Calculated properties

## α-quartz SiO2(0001) with 9.7 F per nm², etch step (*O)2SiF2 + ClF3(g) → (*O)SiF3 + *OClF2 (ClF3 breaking the Si-O back bond), 1.44 nm² cell
transition-state theory on rev-vdW-DF2//r2SCAN+rVV10 results
remark: r2SCAN+rVV10 missed its lab check on barriers; a lower path may exist
log10 of the reaction rate per free site (s⁻¹) from the gas at 1 Torr and 25 °C: -21.6
log10 of the reaction rate per free site (s⁻¹) from the gas at 1 Torr and 250 °C: -12.4
log10 of the reaction rate per free site (s⁻¹) from the gas at 1 Torr and 600 °C: -7.4
log10 of the rate constant (s⁻¹) from the adsorbed state at 25 °C: -13.8
log10 of the rate constant (s⁻¹) from the adsorbed state at 250 °C: -3.5

## Si(100) 2×1 with both atoms of every dimer bearing one H, etch step (*Si)2(*SiH)SiH + H2O(g) → (*Si)2SiH(OH) + *SiH2 (H2O breaking the Si-Si dimer bond), 1.18 nm² surface cell
transition-state theory on r2SCAN+rVV10 results
remark: this method missed its lab check on barriers
log10 of the reaction rate per free site (s⁻¹) from the gas at 1 Torr and 25 °C: -16.5
log10 of the reaction rate per free site (s⁻¹) from the gas at 1 Torr and 250 °C: -8.3
log10 of the reaction rate per free site (s⁻¹) from the gas at 1 Torr and 600 °C: -3.8
log10 of the rate constant (s⁻¹) from the adsorbed state at 25 °C: -10.8
log10 of the rate constant (s⁻¹) from the adsorbed state at 250 °C: -1.2